First-principles data

formula; symmetry; case; functional; remark; result
ZnNaP; P4/nmm, No. 129; ε_[001] = -3%, uniaxial; DFT (PBEsol); -; calculated minimum vertical band gap 0.697 eV
CaH₂; Fm-3m, No. 225; at p = 4.5 GPa; PET-OMat-S+D3(BJ) (machine-learned potential); -; lowest zone-center optical phonon frequency (negative if imaginary) 806.3 1/cm
LuS; P6₃mc, No. 186; -; DFT (PBE); -; "DOS near EF (about ±0.2 eV) 1.495 states/eV per atom; average vF 1.985 10⁵ m/s"
Cd₂MgO₃; P-3m1, No. 164; -; MACE-MPA-0 (machine-learned potential); -; lowest zone-center optical phonon frequency (negative if imaginary) 88.63 1/cm
ZrFe₂BaO₆; P4/mmm, No. 123; -; DFT-LDA; -; total magnetic moment per atom 0.46 μB per atom
YbNaSe₂; R-3m, No. 166; -; DFT (PBEsol); -; "lowest zone-center optical phonon frequency (negative if imaginary) 109.8 1/cm; average electronic part of the relative permittivity 6.193; long-wavelength index of refraction (isotropic average) 2.489; birefringence n∥ − n⊥ relative to the optic axis -0.362"
AlGaIn₂O₆; R3, No. 146; (0001) biaxial strain, ε∥ = +3%, ε⊥ = 0; r2SCAN+D4; -; average electron effective mass 0.23 m₀
ordered Sn₀.₄Si₀.₆; Imm2, No. 44; -; DFT (PBE); doubtful; DOS near EF (about ±0.2 eV) 0.074 states/eV per atom